DFT-PBEsol predicts that a molybdenum-on-cobalt substitution (Mo_Co) in L21 Co₂MnGa (1/16 substitution) (remark: doubtful) has a ΔE_sub of 1.09 eV.
MACE-MPA-0 (machine-learned potential) predicts that a germanium-on-silicon substitution (Ge_Si) (site 3 of 3) in 5H-CaAlSi [P6̄m2, #187] (1/20 substitution) has a ΔE_sub of -0.17 eV.
WC gives Na substituting for Sr in CsSrCO3F [Amm2] (1 in 4) (remark: doubtful: it includes the strain energy of another functional's geometry) a ΔE_sub of 5.07 eV.
r2SCAN+rVV10 gives a gold-on-molybdenum substitution (Au_Mo) in D019 MoCo₃ (1/6 substitution) (remark: doubtful: it includes the strain energy of another functional's geometry) a ΔE_sub of 1.43 eV.
DFT (r2SCAN) gives a platinum-on-rhodium substitution (Pt_Rh) (site 1 of 3) in Sr₂Rh₄CuSb₃ [C222, #21] (1/12 substitution) a ΔE_sub of 0.12 eV.
DFT-PBEsol gives an aluminum-on-tin substitution (Al_Sn) in AgCu₄Sn [F4̄3m, #216] (1/4 substitution) a ΔE_sub of -0.15 eV.
DFT (r2SCAN) gives a lithium-on-silver substitution (Li_Ag) in AgIn [P6/mmm, #191] (1/18 substitution) a ΔE_sub of -0.59 eV.
MACE-MPA-0 (machine-learned potential) predicts that a tin-on-aluminum substitution (Sn_Al) in Rh₆Al₂B [Fm3̄m, #225] (1/8 substitution) has a ΔE_sub of 0.48 eV.
DFT-PBEsol gives a silver-on-indium substitution (Ag_In) in Ta₃In [Pm3̄n, #223] (1/8 substitution) a ΔE_sub of 0.53 eV.
hybrid DFT (HSE06) gives an osmium-on-ruthenium substitution (Os_Ru) in Ba₂MgRuO₆ [Fm3̄m, #225] (1/4 substitution) (remark: not the ground state) a ΔE_sub of -2.65 eV.
PET-OMAD-S (machine-learned potential) predicts that a gold-on-rhodium substitution (Au_Rh) in Rh₄GaAl₃ [P4/mmm, #123] (1/16 substitution) has a ΔE_sub of 1.92 eV.
hybrid DFT (HSE06) predicts that a nickel-on-aluminum substitution (Ni_Al) in LiCd₂AlSe₄ [I4̄, #82] (1/5 substitution) has a ΔE_sub of 2.81 eV.
SevenNet-0+D3(BJ) (machine-learned potential) gives a phosphorus-on-nitrogen substitution (P_N) (next to 4 Hf) in LaCuHf₂N₄ [Cmcm, #63] (1/16 substitution) a ΔE_sub of 2.06 eV.
optPBE-vdW predicts that a molybdenum-on-niobium substitution (Mo_Nb) (12-fold site) in Nb₅Te₄ [I4/m, #87] (1/15 substitution) (remark: doubtful: it includes the strain energy of another functional's geometry) has a ΔE_sub of -0.17 eV.
PET-MAD-S 1.6 (machine-learned potential) gives a boron-on-carbon substitution (B_C) (site 1 of 3) in Zr₆C₅ [C2/m, #12] (1/15 substitution) a ΔE_sub of 1.35 eV.
MACE-MPA-0 (machine-learned potential) predicts that Rb substituting for Ba (6-fold site) in Ba3Mg2As4 [C2/m] (1 in 12) has a ΔE_sub of 1.54 eV.
r2SCAN+SOC predicts that a lithium-on-zinc substitution (Li_Zn) in Ru₂ZnAl₃ [P4/mmm, #123] (1/4 substitution) has a ΔE_sub of -0.06 eV.
MS-PBEl gives an indium-on-gold substitution (In_Au) in LaAuBi [P6₃/mmc, #194] (1/12 substitution) (remark: doubtful: it includes the strain energy of another functional's geometry) a ΔE_sub of 1.50 eV.
optB86b-vdW gives a magnesium-on-lithium substitution (Mg_Li) in LiTiIrSi [F4̄3m, #216] (1/16 substitution) (remark: doubtful: it includes the strain energy of another functional's geometry) a ΔE_sub of 1.70 eV.
DFT (r2SCAN) gives an indium-on-silicon substitution (In_Si) (4-fold site) in Sr₂Zn₄GeSi₃ [P4̄m2, #115] (1/12 substitution) a ΔE_sub of -0.17 eV.
DFT (r2SCAN) predicts that a tungsten-on-tantalum substitution (W_Ta) (site 2 of 2) in Ta₃Mo₈ [C2/m, #12] (1/9 substitution) has a ΔE_sub of 0.45 eV.
mBEEF predicts that a germanium-on-aluminum substitution (Ge_Al) (site 2 of 3) in InGaAl₃P₅ [P1, #1] (1/12 substitution) (remark: doubtful: it includes the strain energy of another functional's geometry) has a ΔE_sub of 2.59 eV.
PET-MAD-S 1.6 (machine-learned potential) predicts that a bismuth-on-titanium substitution (Bi_Ti) in orthorhombic LaTiO₃ [Pnma, #62] (1/8 substitution) has a ΔE_sub of 6.90 eV.
DFT (r2SCAN) predicts that a scandium-on-molybdenum substitution (Sc_Mo) in A15 Mo₃Sn [Pm3̄n, #223] (1/24 substitution) has a ΔE_sub of -0.83 eV.
DFT-PBEsol gives a sodium-on-potassium substitution (Na_K) in Fr₂KAlCl₆ [Fm3̄m, #225] (1/4 substitution) a ΔE_sub of 0.40 eV.
r2SCAN+rVV10 predicts that a chlorine-on-sulfur substitution (Cl_S) (3-fold site) in marrite (AgPbAsS₃) (1/12 substitution) has a ΔE_sub of -0.14 eV.
SevenNet-l3i5 (machine-learned potential) gives a sodium-on-lithium substitution (Na_Li) in lithium niobite (LiNbO₂) (1/8 substitution) a ΔE_sub of 0.69 eV.
r2SCAN+rVV10 gives a rhodium-on-cobalt substitution (Rh_Co) (site 1 of 2) in MgCo₃O₆ [C2/m, #12] (1/9 substitution) a ΔE_sub of 1.49 eV.
hybrid DFT (HSE06) predicts that Mo substituting for V in Ca2VIr3 [P63/mmc] (1 in 6) (remark: doubtful: it includes the strain energy of another functional's geometry) has a ΔE_sub of 0.64 eV.
DFT (r2SCAN) gives a silver-on-magnesium substitution (Ag_Mg) in MgYPd₂ [P4/mmm, #123] (1/8 substitution) a ΔE_sub of 0.73 eV.
r2SCAN+D3(BJ) gives a bismuth-on-tellurium substitution (Bi_Te) (site 4 of 5) in Pt₅S₂Se₃Te₅ [P3m1, #156] (1/15 substitution) a ΔE_sub of 0.01 eV.
r2SCAN+SOC predicts that In substituting for Cu in Cu [Fm-3m] (1 in 27) (remark: doubtful: it includes the strain energy of another functional's geometry) has a ΔE_sub of 0.28 eV.